Calculated properties

CsNaHgF₆ (cesium sodium mercury fluoride) (space group P312, no. 149)
functional: PBEsol
average volume per atom: 20.9 Å3/atom

LaY₂PS₂ (space group P1, no. 1)
functional: PET-MAD-S 1.6 (machine-learned potential)
average volume per atom: 23.3 Å3/atom